We ran r2SCAN+U on monoclinic O16P4SbV3 (Pm) and found that its mean Bader charge (V) is 2.04 e, its mean Bader charge (Sb) is 2.15 e, its mean Bader charge (P) is 3.87 e and its mean Bader charge (O) is -1.49 e.
When monoclinic AgBa4BrI2 (P2/m) is calculated with r2SCAN+rVV10, the volume is 40.6 Å³ per atom.
When hexagonal Ba2I6Sr (P-62m) is calculated with r2SCAN+rVV10, the hole mass (in the ab plane) is 2.6 m_e and the hole mass (along c) is 1.6 m_e.
We ran r2SCAN+rVV10 on monoclinic FeNaS2 (C2/m) and found that its energy above hull is 45 meV/atom, its cohesive energy is 3.93 eV/atom and its density is 2.71 g/cm³.
When tetragonal Al8Hf (I4/mmm) is calculated with r²SCAN, the plasma frequency is 5.76 eV, the rms Fermi velocity is 6.65 ×10⁵ m/s, the resistivity times mean free path is 10.8 ×10⁻¹⁶ Ω m², the lowest plasma frequency is 5.29 eV, the highest plasma frequency is 5.98 eV and the resistivity times mean free path along best axis is 10.1 ×10⁻¹⁶ Ω m².
When C10H20O6 (P21) is calculated with r2SCAN+rVV10, the nearest neighbours (H–O) is 0.98 Å, the nearest neighbours (C–H) is 1.09 Å and the nearest neighbours (C–O) is 1.40 Å.
We ran r2SCAN+rVV10 on monoclinic S4UZr (C2/m) and found that its magnetisation is 0.15 T and its spin polarisation at Fermi level is 100 %.
We ran r²SCAN on orthorhombic AuNa4Tl (Fmmm) and found that its reflectance (450 nm) is 70 %, its reflectance (550 nm) is 75 %, its reflectance (633 nm) is 72 % and its reflectance (650 nm) is 70 %.
When NbCoNi6 (C2/m) is calculated with r²SCAN, the electrons per atom (filled shells, Nb 4d) is 4.4, the band centre from the Fermi level (filled shells, Nb 4d) is -3.43 eV, the electrons per atom (filled shells, Co 3d) is 7.6, the band centre from the Fermi level (filled shells, Co 3d) is -3.20 eV, the electrons per atom (filled shells, Ni 3d) is 8.8 and the band centre from the Fermi level (filled shells, Ni 3d) is -2.19 eV.
We ran r2SCAN+rVV10 on orthorhombic Cl5Cs4Rb (Immm) and found that its distance to the next valence band is 0.00 eV.
When orthorhombic FeRuY (Imma) is calculated with r²SCAN, the absorption of a small sphere in water (400 to 700 nm) is 15 μm²/μm³ and the absorption of a small sphere in water (700 to 1350 nm) is 3.9 μm²/μm³.
When monoclinic tantalum triselenide (TaSe3) (P21/m) is calculated with r2SCAN+rVV10, the elastic constant (C46) is -0.1 GPa.
We ran r²SCAN on Nb2BN (Cmcm) and found that its plasma frequency is 4.67 eV, its rms Fermi velocity is 5.84 ×10⁵ m/s, its resistivity times mean free path is 14.8 ×10⁻¹⁶ Ω m², its lowest plasma frequency is 3.06 eV, its highest plasma frequency is 5.58 eV and its resistivity times mean free path along best axis is 11.3 ×10⁻¹⁶ Ω m².
We ran r2SCAN+rVV10 on monoclinic CuS4SrTa (P21/m) and found that its elastic constant (C11) is 104 GPa, its elastic constant (C12) is 17.1 GPa, its elastic constant (C13) is 30.4 GPa, its elastic constant (C22) is 14.8 GPa, its elastic constant (C23) is 17.7 GPa and its elastic constant (C33) is 68.9 GPa.
We ran r2SCAN+U+rVV10 on trigonal AgBr6MoNa (P-31c) and found that its formation energy is -0.82 eV per atom.
When monoclinic AsK3Nb2Se11 (Cc) is calculated with r2SCAN with spin–orbit coupling, the valence spin splitting is 30 meV and the conduction spin splitting is 1 meV.
We ran HSE06 on monoclinic Br4CdCsRb (P21/m) and found that its computed band gap is 4.39 eV.
We ran r2SCAN with spin–orbit coupling on Fe3Ga (Pm-3n) and found that its orbital moments (spins along a, Fe) is 0.048 μB.
We ran r²SCAN on tetragonal Ru3V2Zr (P4/mmm) and found that its absorption of a small sphere in water (400 to 700 nm) is 6.5 μm²/μm³ and its absorption of a small sphere in water (700 to 1350 nm) is 3.3 μm²/μm³.
When Ba3(SH)4S (P-3m1) is calculated with r2SCAN+rVV10, the nearest neighbours (H–S) is 1.34 Å and the nearest neighbours (Ba–S) is 3.14 Å.
When trigonal BaO6TeTi (P312) is calculated with GW (G0W0@r2SCAN), the computed least direct gap is 4.93 eV, the quasiparticle weight at valence top is 0.76, the quasiparticle weight at conduction bottom is 0.77, the computed band gap with spin-orbit coupling is 4.93 eV and the computed least direct gap with spin-orbit coupling is 4.93 eV.
We ran r2SCAN with spin–orbit coupling on triclinic B2O16PdS4 (P-1) and found that its valence spin splitting is 0.00 meV, its valence spin splitting coefficient α is 0.00 eV Å, its conduction spin splitting is 0.00 meV and its conduction spin splitting coefficient α is 0.00 eV Å.
When monoclinic FrP2S7V (C2) is calculated with r2SCAN+rVV10, the electron density of states mass is 8.2 m_e, the effective density of conduction states at 300 K is 5.9e+20 per cm³, the distance to the next conduction band of its spin is 0.93 eV, the hole mass is 5.1 m_e, the hole density of states mass is 3.6 m_e and the effective density of valence states at 300 K is 1.7e+20 per cm³.
We ran r²SCAN on Pd4GaSn (Pnma) and found that its field gradient Vzz (Ga) is -1.95 ×10²¹ V/m², its field gradient's asymmetry (Ga) is 0.74, its quadrupole coupling size (Ga) is 8.05 MHz, its highest NQR line (Ga) is 4.37 MHz, its field gradient Vzz (Sn) is 13.6 ×10²¹ V/m² and its field gradient's asymmetry (Sn) is 0.33.
When Cr2IrAl2B2 (Cmmm) is calculated with r²SCAN, the bulk modulus is 246 GPa.
When monoclinic CsH6N2Te (C2/c) is calculated with r2SCAN+rVV10, the formation energy is -0.49 eV per atom.
When Ti4Sn2N (Pbam) is calculated with r²SCAN, the interband ε2 (3 eV) is 12 and the interband ε2 (5 eV) is 11.
We ran r2SCAN+rVV10 on CaLaCuTe2Se (Cmcm) and found that its band centre from the valence band top (filled shells, Te 5s) is -10.70 eV, its electrons per atom (filled shells, Te 5p) is 4.8, its band centre from the valence band top (filled shells, Te 5p) is -2.28 eV, its electrons per atom (filled shells, Se 4p) is 4.9 and its band centre from the valence band top (filled shells, Se 4p) is -3.13 eV.
Experimentally, GaP (F-43m) has a cohesive energy of 3.621 eV per atom (atomization energy per formula unit) and a density of 4.13 g/cm³ (theoretical density). When tetragonal gallium(III) phosphide (GaP) (P42/mnm) is calculated with r²SCAN, the energy above hull is 91 meV/atom, the cohesive energy is 3.55 eV/atom and the density is 3.91 g/cm³.
When trigonal Ca3GaIn2 (P-3m1) is calculated with r²SCAN, the permittivity at 633 nm (ε1) is -12 and the permittivity at 633 nm (ε2) is 11.
We ran r²SCAN on cubic Cd11Np (Pm-3m) and found that its mean Bader basin volume (Np) is 26.2 Å³ and its mean Bader basin volume (Cd) is 22.2 Å³.
We ran r²SCAN on hexagonal CaPt2Sn (P63/mmc) and found that its unscreened plasma energy of free electrons is 5.64 eV, its least unscreened plasma energy over polarisations is 4.39 eV, its lowest plasmon is 12.60 eV, its plasmonic quality −ε1/ε2 at 633 nm is 0.43, its sunlight absorbed by an opaque piece is 36 % and its daylight through a 10 nm film is 35 %.